formula & space group & case & functional & surface energy [J/m²] \\
\hline
ordered CdS₀.₅Se₀.₅(100) & Pmn2₁, #31 & film thickness 6.3 Å & PBEsol & 0.41 \\
ordered PdSi₀.₅Ge₀.₅(010) & Pmc2₁, #26 & film thickness 18.5 Å & PBEsol & 1.77 \\